ScCuSnS3 in P21/m / PET-OMAD-S (machine-learned potential) / shear modulus (VRH average) 17.45 GPa / E_VRH 46.79 GPa / Voigt-Reuss-Hill Poisson ratio ν_VRH 0.341 / longitudinal acoustic velocity (polycrystalline average) 3.897 km/s / polycrystalline shear wave velocity 1.917 km/s / Debye temperature from elastic constants 240.8 K
AuMoV₂ in P4/mmm, tetragonal / PET-MAD-S 1.6 (machine-learned potential) / shear modulus (VRH average) 74.22 GPa / E_VRH 195.3 GPa / elastic stiffness constant C11 257.4 GPa / elastic stiffness constant C12 131.8 GPa / elastic stiffness constant C13 149.4 GPa / elastic stiffness constant C33 216.8 GPa